DFT results

According to r2SCAN+U and HSE06, AuFeSr2O6 (#12) has a highest polar longitudinal frequency of 694 cm-1. According to r2SCAN and r2SCAN+rVV10, DyCsS2 (#166) has a highest polar longitudinal frequency of 293 cm-1. According to DFT (r2SCAN), γ-magnesium orthogermanate has a highest polar longitudinal frequency of 807 cm-1. At the DFT (r2SCAN) level, BiCa3O3Cl3 (#62) shows a highest polar longitudinal frequency of 620 cm-1. According to PBEsol+U, IrZnBa3O6 (#15) has a highest polar longitudinal frequency of 613 cm-1. According to r2SCAN and r2SCAN+rVV10, C8H14O12Sr2 (P21/c) has a highest polar longitudinal frequency of 3639 cm-1. According to DFT (r2SCAN), AgBaP3O9 (#19) has a highest polar longitudinal frequency of 1310 cm-1. At the r2SCAN+U and HSE06 level, olivine FePO4 (Pnma) shows a highest polar longitudinal frequency of 1242 cm-1. At the DFT (r2SCAN) level, half-Heusler TiFeTe shows a highest polar longitudinal frequency of 363 cm-1. At the DFT (r2SCAN) level, CuNbF6 (R-3) shows a highest polar longitudinal frequency of 626 cm-1. At the r2SCAN and HSE06 level, Ca2V2O9 (#15) shows a highest polar longitudinal frequency of 1603 cm-1. According to r2SCAN+U and HSE06, WZrO4 (#141) has a highest polar longitudinal frequency of 650 cm-1. According to DFT (r2SCAN), triclinic bismuth niobate has a highest polar longitudinal frequency of 872 cm-1. At the DFT (r2SCAN) level, ScKO2 (#166) shows a highest polar longitudinal frequency of 615 cm-1. At the DFT (r2SCAN) level, langasite-type SNGS shows a highest polar longitudinal frequency of 1034 cm-1. According to r2SCAN and HSE06, MgZn2-type Be2Cr has a highest polar longitudinal frequency of 698 cm-1. According to r2SCAN+U and HSE06, WMnO3 (#148) has a highest polar longitudinal frequency of 637 cm-1. According to r2SCAN and r2SCAN+rVV10, AgAlGeTe4 (I-4) has a highest polar longitudinal frequency of 324 cm-1. At the r2SCAN+rVV10 and HSE06 level, Fe2Cs3S4 (#62) shows a highest polar longitudinal frequency of 366 cm-1. According to DFT (r2SCAN), Na2O2 (sodium peroxide) (#189) has a highest polar longitudinal frequency of 437 cm-1. According to DFT (r2SCAN), V3AlO9 (#15) has a highest polar longitudinal frequency of 1067 cm-1. According to r2SCAN+U and HSE06, FeSiP3O11 (#167) has a highest polar longitudinal frequency of 1331 cm-1. According to DFT (r2SCAN), Zn2CdMgO4 (#121) has a highest polar longitudinal frequency of 610 cm-1. At the r2SCAN and r2SCAN+rVV10 level, ZrS2 (zirconium disulfide) (#166) shows a highest polar longitudinal frequency of 349 cm-1. According to r2SCAN+U and HSE06, MoNaF6 (#12) (remark: has imaginary modes) has a highest polar longitudinal frequency of 729 cm-1. At the r2SCAN+rVV10 and HSE06 level, C16H12MnN2O4 (#2) shows a highest polar longitudinal frequency of 3201 cm-1. At the PBEsol+U level, YIrO4 (P21/c) shows a highest polar longitudinal frequency of 723 cm-1. According to DFT (r2SCAN), ZnBa2Si2O7 (#15) has a highest polar longitudinal frequency of 1051 cm-1. According to r2SCAN+rVV10 and HSE06, OsCl4 (osmium tetrachloride) (#65) has a highest polar longitudinal frequency of 394 cm-1. According to r2SCAN+U and HSE06, Cs2UCl6 (cesium hexachlorouranate(IV)) (#164) has a highest polar longitudinal frequency of 294 cm-1. According to DFT (r2SCAN), Sr4N2S (#63) has a highest polar longitudinal frequency of 458 cm-1. At the r2SCAN+U and HSE06 level, BiMnO5P (#14) shows a highest polar longitudinal frequency of 1112 cm-1.